SrNb2Se6 [C2/m] | r2SCAN | V/N 29.6 Å^3/atom
CaGeTe₂ [#166], under 2 GPa | PBEsol | theoretical energy band gap 1.51 eV
La₂ZnPdO₆ [#148] | PET-OMat-S (machine-learned potential) | V/N 12.7 Å^3/atom
La₂Ti₄CoIr₃ [#38] | PET-OMat-S (machine-learned potential) | isotropic aggregate V_S 1.726 km s⁻¹ | Debye temperature from elastic wave velocities 215.2 K
PdAl₂ [#225], biaxially strained by +1.2% in the (001) plane | optB88-vdW | V/N 18.2 Å^3/atom
Sr₂Cr₃As₂O₂ [#119], under 8 GPa | HISS | magnetization M 0.33 μB/atom
Os3As2 [P-3m1], +4.5% shear strain between [0001] and [11-20] | MS-B86bl | density of electronic states g(E) within roughly 0.2 eV on either side of the Fermi level 0.686 states/eV per atom | strain energy 8.939 meV atom⁻¹ | shear stress τ 4.106 GPa
Pt₃Ag [#123] | r2SCAN | phonon resistivity ρ_ph perpendicular to c at T = 300 K 14.79 μΩ cm | phonon contribution to the c-axis resistivity at 300 K 29.45 μΩ cm | electron-phonon coupling parameter 0.626 | 300 K electron mean free path 5.389 nm
NbNiCuIn [#216] | HSEsol | lowest zone-center optical phonon frequency (negative if imaginary) 144.7 cm⁻¹
HfCu2 [P6/mmm] | N12 | formation enthalpy -0.09 eV atom⁻¹
ZrTe [P4/nmm], -1.2% biaxial strain in the (001) plane | vdW-DF3-opt1 (remark: without LO-TO splitting) | ω_max(Γ) 196 cm⁻¹
KOsF6 [R-3m] | r2SCAN+D3(BJ) | formation enthalpy -2.40 eV atom⁻¹
RbBa2TlI6 [R3] | PET-MAD-S 1.6 (machine-learned potential) | bulk modulus B 12 GPa
ZrTi₂NbN₄ [#160] | PET-OMAD-S (machine-learned potential) | second-order elastic constant C44 191.2 GPa | Poisson's ratio (Hill) 0.269 | longitudinal sound speed in the polycrystalline material 8.157 km s⁻¹ | isotropic aggregate V_S 4.584 km s⁻¹ | Debye temperature from elastic wave velocities 700.0 K
CdPb₃SeTe₃ [#160] | PBEsol | formation enthalpy -0.38 eV atom⁻¹
Sr₂PdAgN [#123] | r2SCAN+SOC | formation enthalpy -0.46 eV atom⁻¹
MgCd₃S₂Se₂ [#160], under 1.5 GPa | r2SCAN | V/N 25.7 Å^3/atom
YTi₂N₃ [#139], under 4.5 GPa | SevenNet-0 (machine-learned potential) | lowest zone-center optical phonon frequency (negative if imaginary) 156.0 cm⁻¹
Mg₂CdZnSe₄ [#8] | SevenNet-0 (machine-learned potential) | formation enthalpy -0.95 eV atom⁻¹
TaCu₃ [#221] | EV93 | density of electronic states g(E) within roughly 0.2 eV on either side of the Fermi level 1.455 states/eV per atom | average v_F 2.390 10⁵ m/s
Al₂SiGeP₂ [#8] | r2SCAN | highest Gamma-point phonon wavenumber of the calculated cell 446.5 cm⁻¹ | ΔH_mix relative to AlSiP (R3m) and AlGeP (R3m) 17.81 meV atom⁻¹
Cu₂PtIn [#139], same cell size and shape as Rh₂PtIn | HSE06 | density of electronic states g(E) within roughly 0.2 eV on either side of the Fermi level 0.274 states/eV per atom | average v_F 12.73 10⁵ m/s
BiGeTe₂ [#166] | PBEsol | lowest zone-center optical phonon frequency (negative if imaginary) 50.24 cm⁻¹
BaSrWMoO8 [I-4] | r2SCAN | theoretical energy band gap 4.51 eV
Cu2ZrSe3 [C2/m] | HSE06 | highest Gamma-point phonon wavenumber of the calculated cell 278.0 cm⁻¹
YScIn₂N₄ [#166] | PET-OMat-S+D3(BJ) (machine-learned potential) | V/N 12.7 Å^3/atom
Ca₂NI [#194], biaxially strained by +2% in the (101̄0) plane | PBEsol | ε(0) 15.9
Rb4H3I [Pm-3m] | PBEsol | isotropic aggregate V_S 1.601 km s⁻¹ | Debye temperature from elastic wave velocities 159.3 K
PbZn3Se2Te2 [Amm2] | BLYP | directional harmonic mean hole mass ⟨1/m_h*⟩⁻¹ 0.613 m₀
SrSnC [#129] | optB88-vdW | density of electronic states g(E) within roughly 0.2 eV on either side of the Fermi level 0.338 states/eV per atom
Y₃InN [#221], biaxially strained by +1.5% in the (001) plane | PET-OMat-S (machine-learned potential) (remark: without LO-TO splitting) | ω_max(Γ) 412 cm⁻¹
Mg2In3GaO8 [R-3m] | r2SCAN+D4 (remark: without LO-TO splitting) | ω_max(Γ) 633 cm⁻¹